DFT results

lone Sb ad-atom on Hf(0001) by PBEsol → closest Hf separation at the energetically most favourable adsorption site 2.88 Å, height above the topmost atom of the clean surface at the most stable adsorption site 2.25 Å, unsigned Hirshfeld spin moment of the adatom in its ground-state adsorption site 0.00 Bohr magnetons, E(hcp) − E(fcc) -0.057 eV